DFT results

We ran HSE06+D3(BJ) on C$_{2}$H$_{7}$N$_{3}$O$_{2}$ (space group P$\bar{1}$) (pressure: 1 GPa) and found that its min. optical phonon freq. at Γ (imag. as negative) is 73.24 cm-1.
We ran LAK on 2H-tungsten telluride (space group P6$_{3}$/mmc) (pressure: 4 GPa) and found that its strong optical absorption onset E$_{onset}$ at 10 μm⁻¹ is 1.554 eV, its spectral reflectance at 589 nm is 41.96 %, its RI at 589 nm is 4.377, its 589 nm extinction coefficient is 1.120, its RI at 193 nm is 1.563 and its 193 nm extinction coefficient is 2.403.